DFT results

ordered Si0.5Ge0.5O2 [P-4m2], neutral silicon vacancy (V_Si), supercell of 24 atoms; LDA; M_tot per cell: 4 μ_B; highest spin magnetic moment among all atomic sites: 0.738 μ_B
LiB4Ge [Pmmm], neutral boron vacancy (V_B) (site 1 of 2), 24-atom cell, chemical potentials of the pure elements; LDA (remark: doubtful: it includes the strain energy of another functional's geometry); defect formation energy: 1.3 eV
MgHgZnS3 [P3m1], (11-20) slab, 4.0-Å-thick slab; HSE06@PBE; computed min. direct gap: 3.852 eV
rocksalt NbC [Fm-3m]; r2SCAN; lattice parameter a: 4.482 Å; density: 7.742 g/cm^3; mean nearest-neighbor separation: 2.241 Å; mean Nb–neighbor distance (6 nearest neighbors): 2.241 Å; vs expt.: a = 4.454 Å, density = 7.85 g/cm³ (NaCl type, X-ray density)
B1 InAs, (001) slab, 14.1-Å-thick slab; PBEsol; DOS within ~0.2 eV of E_F: 0.595 states/eV per atom
wurtzite MgTe, (10-10) slab, 16.0-Å-thick slab; PBE; surface formation energy: 0.3 J/m^2
AgAl [R-3m], (11-20) slab, 10.4-Å-thick slab; PBE; surface formation energy: 0.8 J/m^2
SnSb2Te4, isolated sheet; PBE+D3; EA: 3.9 eV